First-principles data

At the DFT-LDA level, Ca$_{2}$Pd$_{6}$Si (20$\bar{2}$5) (R$\bar{3}$m) shows a surface energy of 1.7 J/m².
According to r²SCAN, the (100) surface of ZrZn4 (Fm-3m) has a surface energy of 1.6 J/m².
According to r²SCAN, the (001) surface of MnGa3Nb11MoO36 (P1) has a surface energy of 0.6 J/m².
According to r²SCAN, the (10-11) surface of BaSrAs2 (P-62m) has a surface energy of 0.7 J/m².
At the r²SCAN level, β-CuSe (001) shows a surface energy of 0.3 J/m².
According to r²SCAN, TiWN$_{3}$ (023) (Cmcm) has a surface energy of 1.1 J/m².
At the r2SCAN+U+rVV10 level, Cu$_{2}$O (111) (Pn$\bar{3}$m) shows a surface energy of 1.0 J/m².
According to r²SCAN, W$_{4}$Ni$_{2}$Rh$_{3}$Ir$_{7}$ (101) (Pm) (non-spin-polarized) has a surface energy of 3.0 J/m².
At the r²SCAN level, the (111) surface of ZrTiC (F-43m) shows a surface energy of 2.3 J/m².
At the r²SCAN level, LiCu$_{2}$TaSe$_{4}$ (001) (P$\bar{4}$2m) (remark: may be polar) shows a surface energy of 0.5 J/m².
At the r²SCAN level, W$_{3}$Cu$_{2}$SiC (311) (Fd$\bar{3}$m) shows a surface energy of 3.0 J/m².
At the r²SCAN level, LuFe$_{4}$P$_{2}$ (201) (P4$_{2}$/mnm) shows a surface energy of 1.8 J/m².
According to r²SCAN, CoRhGeO$_{5}$ (111) (P2$_{1}$/c) (non-spin-polarized) has a surface energy of 1.5 J/m².
At the r²SCAN level, CaLa$_{2}$PdO$_{6}$ (100) (P2$_{1}$/c) shows a surface energy of 1.3 J/m².
According to r²SCAN, the (20-1) surface of Y3BiS6 (P21/m) has a surface energy of 0.5 J/m².
At the r²SCAN level, ordered Sn$_{0.5}$Si$_{0.5}$O$_{2}$ (110) (I4$_{1}$md) shows a surface energy of 1.0 J/m².
At the r²SCAN level, orthorhombic Sc$_{2}$Mo$_{3}$O$_{12}$ (100) shows a surface energy of 0.4 J/m².
According to r2SCAN+rVV10, the (100) surface of PbSn3Nb4O12F4 (P2/c) has a surface energy of 0.3 J/m².
At the r²SCAN level, Ca$_{2}$PtCuAs$_{2}$ (10$\bar{1}$3) (P$\bar{6}$m2) shows a surface energy of 1.0 J/m².
At the r²SCAN level, the (11-20) surface of LiFeIr3Al (P3m1) shows a surface energy of 2.4 J/m².
At the r²SCAN level, the (100) surface of δ′-SrSiO3 (P21/c) shows a surface energy of 0.8 J/m².
According to r²SCAN, AcInGe (131) (Cmcm) (remark: perhaps lowered by a distortion) has a surface energy of 0.5 J/m².
According to r²SCAN, CaScGaO$_{4}$ (111) (Pnma) has a surface energy of 1.4 J/m².
At the r²SCAN level, Al$_{2}$Se$_{3}$ (130) (Cc) shows a surface energy of 0.5 J/m².